PBE+U run on Ba3CdCrO6 in R-3c, rhombohedral finished: magnetic moment = 0.00 μB/atom
PBEsol run on NaSr2SiI in P4mm, tetragonal finished: unit-cell edge length a = 6.079 angstrom, length of lattice vector c = 5.683 angstrom, crystal density = 2.793 g/cm³, ⟨dNN⟩ = 3.018 angstrom, minimum distance from Sr to its nearest neighbors = 3.060 angstrom, distance from strontium to the furthest atom in its first coordination sphere = 3.419 angstrom
SCAN run on SnSi3 in Fmm2 finished: calculated smallest direct gap = 0.539 eV
PBE+D3(BJ) run on In5P2As3 in R3m (remark: doubtful: it includes the strain energy of another functional's geometry) finished: ΔEf = -0.18 eV per atom
PBEsol run on GeSe, sheet, +1.6% biaxial strain in its plane finished: EA = 3.55 eV
revTPSS run on CaMnSO2 in P4/mmm, tetragonal, at 2 GPa finished: magnetic moment = 0.00 μB/atom
PBEsol run on FePdAgIn in F-43m, at 4 GPa finished: DOS at the Fermi level = 0.713 states/eV per atom, Fermi velocity averaged over the Fermi surface = 3.933 10⁵ m/s, spin polarization near EF = -55.07 %, maximum local spin moment = 3.029 Bohr magnetons
MACE-MPA-0+D3(BJ) (machine-learned potential) run on ScInYN3 in P-3m1, trigonal, -0.75% biaxial strain in the (0001) plane finished: volume = 12.7 Å³ per atom
vdW-DF run on HfTe2 in P-3m1 finished: volume = 33.8 Å³ per atom
PET-OMat-S (machine-learned potential) run on RuIrCo in P3m1 finished: ΔEf = 0.09 eV per atom
LAK run on TiSnS4 in Imma, orthorhombic finished: calculated smallest direct gap = 0.473 eV
PBE run on Fe2Ni in I4/mmm, tetragonal, +0.8% biaxial strain in the (001) plane finished: magnetic moment = 1.91 μB/atom